| Crystal | Space group | System | Method | Result |
|---|---|---|---|---|
| ZrSn<sub>3</sub>Se<sub>8</sub> | - | freestanding sheet | PBEsol | work function 5.81 eV |
| Ba<sub>4</sub>SrO<sub>5</sub> | I4/m | - | rigid-ion Morse (force field) | frequency of the lowest Γ-point optical mode (negative values denote imaginary frequencies) 88.56 cm^-1 |